{"formula": "4H-SiC", "sg": "No. 186", "case": "C_Si–Sc_Si pair, global-minimum configuration found for each charge state", "xc": "r2SCAN", "remark": "not checked against measurements", "minimum principal component of the elastic dipole tensor, charge state +1, Fermi level at the valence band maximum (positive for expansion) [eV]": -6.5, "middle eigenvalue of the elastic dipole tensor, charge state +1, EF at the valence band maximum (positive for lattice expansion) [eV]": -0.2, "maximum principal elastic dipole, charge +1, EF − E_VBM = 0 (positive for expansion) [eV]": 6.4}
{"formula": "cyclo[CH2CH2CH2CH2CH2] adsorbed on Al/Cu-terminated η2-CuAl(001) (axes b < c < a)", "xc": "detailed balance with unit sticking on rev-vdW-DF2", "remark": "this method missed its lab check on binding energies", "log10 of the desorption rate constant in s⁻¹ at 200 °C": 11.5, "log10 of the desorption rate constant in s⁻¹ at 300 °C": 12.1, "log10 of the desorption rate constant in s⁻¹ at 400 °C": 12.5}
{"formula": "first-formed intermediate in the aqueous reaction of H3PO4 with the AlAs model cluster AlCl2(H2O)-AsH2 that cleaves the aluminum–arsenic bond", "case": "3 further explicit waters, etchant at 1 mol/L, a path on which the metal first binds the new group; at this point: with the bond whole and no new group other than water on the metal", "xc": "B3LYP-D4/C-PCM", "Al–As distance to the leaving group [Å]": 2.716}
{"formula": "zinc blende GaAs", "sg": "No. 216", "case": "S_As–H_i pair, global-minimum configuration found for each charge state", "xc": "HSE06", "Ω_rel at q = 0 [Å^3]": 3.0, "rate of change of formation energy with (001) in-plane biaxial tensile strain at charge 0 [meV/%]": -16, "dE_f/dε for uniaxial stress ∥ [110] (ε > 0 in tension, q = 0, min. over orientations) [meV/%]": -20, "maximum ∂E_form/∂ε over orientations, uniaxial tension along [110] with lateral relaxation, charge state 0 [meV/%]": 4}
{"formula": "tetragonal TiAl3", "sg": "No. 139", "case": "isolated [110] wire in vacuum, 1.33 nm in diameter,, D0₂₂ structure, 48 atoms per repeat, Al36Ti12", "xc": "PBEsol on rescaled r2SCAN geometries", "remark": "not checked against measurements", "energy per atom relative to the bulk crystal at 0 K [eV atom⁻¹]": 0.556, "effective surface energy γ_eff at 0 K (excess energy per nominal area) [J/m²]": 1.90}
{"formula": "[Ni(NH3)2(H2O)4]3+ cation in aqueous media", "case": "octahedral, one unpaired electron", "xc": "ωB97M-V/SMD//B3LYP-D4 with 12 explicit outer waters", "combined IAO charge of all outer-sphere H2O molecules [e]": 0.74}
{"formula": "the reaction TiCpCl3* → TiCpCl2* + Cl* on Si-terminated C54-TiSi2(111) precovered with 5.1 I per nm²", "case": "1.36 nm² cell", "xc": "r2SCAN+rVV10//rev-vdW-DF2", "remark": "the same calculation in rev-vdW-DF2 missed its lab check on clean surfaces' barriers; it binds differently on the clean surface", "TS energy shift, covered minus clean surface, gas-referenced [eV]": 0.11}
{"formula": "amorphous 10:1:1 indium-gallium-zinc oxide", "case": "O atom (bonded to 3 In and 1 Zn; 3.85 Å from the defect) at an O vacancy holding one H (charge +1; as H on metal; the missing O was bonded to 2 Ga and 1 Zn; nearest metals Ga at 1.8 Å, Zn at 1.9 Å, Ga at 2.8 Å, Ga at 3.2 Å and In at 3.5 Å)", "xc": "r2SCAN", "remark": "such values missed their lab check; a learned potential made the glass", "¹⁷O quadrupole coupling constant (C_Q) [MHz]": 2.73, "electric field gradient asymmetry parameter": 0.67}
{"formula": "gaseous Hf(NiPr2)(OMe)3", "case": "name: (diisopropylamido)trimethoxohafnium", "xc": "binary-encounter-Bethe (BEB) theory on G0W0 levels//ωB97X-D3(BJ)", "remark": "not checked against measurements", "total electron-impact ionization cross section at 8 eV [Å²]": 0.0526, "total electron-impact ionization cross section at 10 eV [Å²]": 0.454, "total electron-impact ionization cross section at 12 eV [Å²]": 1.86, "total electron-impact ionization cross section at 15 eV [Å²]": 5.64, "total electron-impact ionization cross section at 20 eV [Å²]": 14.5, "total electron-impact ionization cross section at 30 eV [Å²]": 27.1}
{"formula": "isolated silver atom adsorbed on pristine monoclinic HfO2(-111)", "xc": "r2SCAN+rVV10", "shortest interatomic distance to O at the top of the lowest hopping barrier [Å]": 2.30, "transition-state height above the clean surface's topmost atom, for the lowest-barrier hop [Å]": 1.84, "q_Bader(TS), lowest-barrier hop [e]": 0.01, "magnitude of the adatom's Hirshfeld spin moment at the transition state of the lowest-barrier hop [μ_B]": 0.74}
{"formula": "amorphous Ga2O3", "case": "Ga atom (with a share of the trapped electrons; neighbours O at 1.85, 1.88 and 1.92 Å; nearest metal Ga at 2.42 Å; 2.95 Å from the defect) at interstitial H (charge -1; as a hydroxyl; nearest metals Ga at 2.4 Å, Ga at 2.5 Å, Ga at 2.8 Å, Ga at 3.0 Å and Ga at 3.0 Å)", "xc": "r2SCAN ΔSCF", "remark": "not checked against measurements; a learned potential made the glass; metals trap two of the electrons; includes a lasting rearrangement of the glass; without the cell's charged background, about 0.2 eV higher per unit of positive charge", "ΔEB(Ga 2p) with respect to the pristine-film Ga average [eV]": -0.01}
{"formula": "polar o-phase (Pca21) Hf0.5Zr0.5O2 (100) film with 6 layers of metal ions and vacuum on both sides", "case": "polar axis c, Hf and Zr in alternating planes, 1×2 cell, bare, doped with 2 Lu for Hf and 1 O vacancy per 51 Å² cell, dopants in the second cation layer at the face with the lower vacuum level before doping", "xc": "r2SCAN+rVV10", "remark": "not checked against measurements; the doped film is only metastable; the k-mesh can miss a band edge; 4f levels left out", "ionization energy of the face with the higher pre-doping vacuum level [eV]": 7.59, "ionisation energy at the face with the lower vacuum level before doping [eV]": 7.92, "electron affinity of the surface that had the higher vacuum level before doping [eV]": 4.08, "EA on the side with the lower vacuum level before dopant incorporation [eV]": 4.41, "calculated bandgap energy (counting any surface states) [eV]": 3.51}
{"formula": "amorphous Ga-Zn oxide (Ga:Zn = 5:1)", "case": "O atom (bonded to 2 Ga and 1 Zn at 1.82 to 2.08 Å), defect-free, quenched sample 7", "xc": "r2SCAN with semicore states", "remark": "such values missed their lab check; a learned potential made the glass", "¹⁷O quadrupole coupling constant (C_Q) [MHz]": 5.96}
{"formula": "the gas-phase ligand exchange Ti(C2H5)2F2 + Zn(C2H5)2 → Ti(C2H5)3F + Zn(C2H5)F", "xc": "PW6B95-D3(BJ)//ωB97X-D3(BJ)", "remark": "not checked against measurements", "ΔH of reaction at 298 K [kJ/mol]": 104.8}
{"formula": "rupture of the Si–N linkage of Si(NH2)2(OH)-N(SiH3)2, a molecular model of silicon nitride, by F⁻ together with NH4⁺ in aqueous medium", "case": "associative reaction path, 1 M etchant as a preformed complex, 3 added explicit waters", "xc": "B3LYP-D4/C-PCM", "remark": "this method missed its lab check; probably overstates the barrier, as another protonated group would leave first; ωB97M-V's Si-N barriers are far below those from measured etch rates", "Gibbs free energy increase at 25 °C between the two points that define the ωB97M-V barrier [kJ/mol]": 68.8}
{"formula": "hexagonal InN (P63mc) in which Te substitutes for 1.39% of the N (dopant concentration 4.5×10²⁰ cm⁻³)", "case": "neutral dopants in a periodic supercell, undoped r2SCAN lattice parameters, without SOC", "xc": "r2SCAN", "remark": "the same calculation in HSE06 missed its lab check", "Fermi energy referenced to the VBM [eV]": 1.320, "blue shift of the absorption edge [eV]": 1.355, "conduction-electron optical mass m_opt [m0]": 0.335, "bare plasma frequency ωp [eV]": 1.35}
{"formula": "ZnS in the cubic F-43m structure with 1.56% of the Zn atoms replaced by Ga (4.0×10²⁰ cm⁻³)", "case": "neutral dopants in a periodic supercell, undoped r2SCAN lattice parameters, without SOC", "xc": "r2SCAN", "remark": "not checked against measurements; one dopant per cell can't show mixed charge states", "host-band free-carrier count per dopant": 0.00}
{"formula": "the gas-phase ligand exchange Hf(CH3)3I + Al(CH3)3 → Hf(CH3)4 + Al(CH3)2I", "xc": "ωB97X-D3(BJ)", "d(Hf-I) for the reacting bond of reactant 1 [Å]": 2.70, "Mayer bond order of the first reactant's reacting hafnium–iodine bond": 1.05, "atomic charge of Hf in the first reactant from Hirshfeld population analysis [e]": 0.70, "R_Al–C (reacting bond in reactant 2) [Å]": 1.96, "Mayer's bond order for the reacting aluminum-carbon bond in the second-listed reactant": 1.05, "Hirshfeld charge of the aluminum atom in the second reactant [e]": 0.59}
{"formula": "C-type Y2O3", "case": "Bi_Y center, on Y bonded to 6 O at 2.28 Å on average, magnetization 0 μB per cell at charge +2 and 1 μB per cell at charge +1", "xc": "DD-r2SCAN", "remark": "one charge is never the lowest (negative U); the host also self-traps holes; such values missed their lab check", "Eem for hole capture at q = +1 (vertical, if radiative) [eV]": 1.29, "vertical photoionization energy for hole emission from charge state +2 [eV]": 4.17}
{"formula": "H loss from cyclo[C(CH2)CCCHCH(O)]* to the surface, giving cyclo[C(CH)CCCHCH(O)]* + H*, on Ir(100)", "xc": "optB88-vdW//rev-vdW-DF2", "remark": "not checked against measurements", "reaction energy relative to isolated adsorbed species, without coadsorbate interactions [eV]": 0.34}
{"formula": "amorphous GaZnO_x (Ga/Zn = 2/1)", "case": "O atom (neighbours Zn at 1.85 Å (which has 4 O), Ga at 1.86 Å (4 O), Ga at 1.88 Å (4 O)), quenched structure 8, no defects, broadening of 1 eV, energy axis shifted so the ZnO peak matches experiment", "xc": "LAK with a full core hole on r2SCAN geometries", "remark": "not checked against measurements; a learned potential made the glass", "X-ray absorption cross-section σ at O K-edge peak 1 of 3 [Mb]": 1.01, "oxygen K-edge photoabsorption cross section at peak 2 of 3 [Mb]": 1.02, "peak absorption cross section σ_peak at the oxygen K edge (3rd peak out of 3) [Mb]": 0.40}
{"formula": "extra oxygen atom in an interstitial position near the boundary between HfO2 (amorphous) and MoS2 (monolayer)", "case": "0.0 Å into the monolayer MoS2 from interface 2, bonded to 1 Hf + 1 S at charge 0, bonded to 1 Hf + 1 S at charge -2", "xc": "TASK", "remark": "one site in one model; one charge is only metastable; includes a wider rearrangement of the stack; not converged with the cell's size; the same calculation in HSE06 missed its lab check", "trap energy above the valence band of 1L MoS2, 0/-1 transition [eV]": 1.97, "trap energy above the valence band of 1L MoS2, 0/-2 transition [eV]": 2.03, "trap energy above the valence band of 1L MoS2, -1/-2 transition [eV]": 2.10}
{"formula": "bare Ni(111) substrate", "case": "ordered monolayer of C6H6O (R-OH → RO* + ½ H2, R = phenyl), 1-molecule cell, 3.21 molecules/nm²", "xc": "BEEF-vdW on rev-vdW-DF2 geometries", "remark": "this kind of calculation missed its lab check; such changes were mostly too negative", "Φ_coated − Φ_uncoated [eV]": -1.32}
{"formula": "H interstitial (H_i) near the interface, o-Hf0.5Zr0.5O2(100) on a-Al2O3", "case": "on the a-Al2O3 side, 2.1 Å from interface 2, bonds: 1 O at charge +1, 1 Al at charge -1", "xc": "TASK", "remark": "one site in one model; one charge is only metastable; the same calculation in HSE06 missed its lab check", "E(+1/0) − Ev, orthorhombic Hf0.5Zr0.5O2 [eV]": 5.42}